* ordered CdSe0.25Te0.75 in Cm: PW91 harmonic mean of the directional hole effective masses 0.154 m_0
* KAgCl2 in P-3m1, cell parameters taken from RbAgCl2: DFT-PBEsol harmonic mean of the directional hole effective masses 1.498 m_0
* GeBi2Sb2Te7 in P-3m1: rev-vdW-DF2 (remark: doubtful: the gap is so narrow that the bands may be inverted) harmonic mean of the directional hole effective masses 0.046 m_0
* GeTi2O6 in C222: DFT-r2SCAN (remark: doubtful) harmonic mean of the directional hole effective masses 2.337 m_0
* SrPbTi2O6 in Pmm2, at a pressure of 16 GPa: DFT-PBE (remark: doubtful) harmonic mean of the directional hole effective masses 0.835 m_0
* GeSi3O8 in C2/m: DFT-PBE harmonic mean of the directional hole effective masses 1.248 m_0
* Li2TiMoO6 in R3, +1.5% (11-20) biaxial strain: DFT-PBE harmonic mean of the directional hole effective masses 2.218 m_0, strain-induced change in total energy 2.661 meV/atom, mean biaxial stress (tension positive) 2.803 GPa
* ordered Hf0.5Zr0.25Ti0.25O2 in Amm2: DFT-PBE (remark: doubtful) harmonic mean of the directional hole effective masses 1.794 m_0